{"formula": "Hf3O3N2", "sg": "#63", "xc": "derived from DFT (r²SCAN)", "r²SCAN bandgap before the G₀W₀ correction [eV]": 3.74}
{"formula": "Cd2Ge2As3P", "sg": "C2", "xc": "derived from DFT (r²SCAN)", "r²SCAN bandgap before the G₀W₀ correction [eV]": 0.37}
{"formula": "Tl3HoS3", "sg": "#11", "xc": "derived from DFT (r²SCAN)", "remark": "4f levels left out", "r²SCAN bandgap before the G₀W₀ correction [eV]": 1.23}
{"formula": "Bi2Au4O5", "sg": "#52", "xc": "derived from DFT (r²SCAN)", "r²SCAN bandgap before the G₀W₀ correction [eV]": 1.27}
{"formula": "diamond cubic Si", "xc": "derived from DFT (r²SCAN)", "r²SCAN bandgap before the G₀W₀ correction [eV]": 0.77}
{"formula": "wurtz-stannite Ag2CdSiS4", "xc": "derived from DFT (r²SCAN)", "r²SCAN bandgap before the G₀W₀ correction [eV]": 1.52}
{"formula": "Mn3Nb6O11", "sg": "P-3m1", "case": "start: r²SCAN", "xc": "DFT (r²SCAN)", "r²SCAN bandgap before the G₀W₀ correction [eV]": 0.59}
{"formula": "brownmillerite Sr2In2O5", "sg": "Ima2", "xc": "derived from DFT (r²SCAN)", "r²SCAN bandgap before the G₀W₀ correction [eV]": 1.47}
{"formula": "TiV2O4", "sg": "#227", "case": "start: r²SCAN", "xc": "DFT (r²SCAN)", "r²SCAN bandgap before the G₀W₀ correction [eV]": 0.87}
{"formula": "MgCrVO4", "sg": "#74", "case": "start: r²SCAN", "xc": "DFT (r²SCAN)", "r²SCAN bandgap before the G₀W₀ correction [eV]": 0.58}
{"formula": "Y3CuGeSe7", "sg": "#173", "xc": "derived from DFT (r²SCAN)", "r²SCAN bandgap before the G₀W₀ correction [eV]": 1.48}
{"formula": "Mn3Ga2O8", "sg": "#12", "case": "start: r²SCAN", "xc": "DFT (r²SCAN)", "r²SCAN bandgap before the G₀W₀ correction [eV]": 1.35}